Computed values

## PdAu4In (C2/m), (100) surface, 13.0 Å film
DFT-PBEsol results
work function: 4.90 eV

## AgSb3 (R-3m), (10-10) surface, 12.1 Å film
DFT (LDA) results
work function: 4.36 eV

## HfNb2Si2 (P4/mbm), (100) surface plane, 6.8 Å thick film
DFT-r2SCAN results
work function: 4.09 eV

## LaY5Al4 (P4/mmm), (110) surface plane, 10.0 Å thick film
DFT-PBEsol results
work function: 3.33 eV

## NaRhF6 (Fm-3m), (001) surface plane, 12.5 Å thick film
DFT-PBEsol results
work function: 7.68 eV

## Pd4Cu3Sn2 (C2/m), (001) surface, 15.9 Å film
DFT-r2SCAN results
work function: 4.41 eV

## Au4Cu4Ge (I4/mmm), (001) surface plane, 3.8 Å thick film
HISS results
work function: 4.68 eV

## FeCo5Ga6 (Immm), (001) surface plane, 12.0 Å thick film
DFT-PBEsol results
work function: 4.95 eV

## LaYSeS (R3m), (11-20) surface plane, 12.1 Å thick film
r2SCAN+SOC results
work function: 2.34 eV

## TiBi2, (101) slab, approx. thickness 9 Å, Pb instead of the outermost Bi
DFT-r2SCAN results
work function: 3.94 eV

## AgCu2Sn4, (10-11) slab, roughly 7 angstroms thick, using the ordered phase's crystallographic axes, outermost tin atoms replaced by bismuth
optPBE-vdW results
work function: 4.34 eV

## HfTi2V2N5 (I4/mmm), (110) surface plane, 8.5 Å thick film
TM results
work function: 2.86 eV

## HfZrTaSe6 (R3), sheet, 2 layers
rev-vdW-DF2 results
work function: 5.20 eV

## ZrZn3 (P63/mmc), (0001) surface plane, 4.3 Å thick film
DFT-r2SCAN results
work function: 4.41 eV

## gold difluoride (Cmce), two-dimensional structure, 1-layer-thick film
r2SCAN+D3(BJ) results
work function: 6.53 eV

## U2N2Te (I4/mmm), (101) surface plane, 3.7 Å thick film
DFT-r2SCAN results
work function: 2.80 eV